- monoclinic intermetallic Sr2CdIn3 (Cm, #8): DFT-r2SCAN electron-phonon coupling constant λ 0.302, electrons' mean free path at 300 K 8.814 nm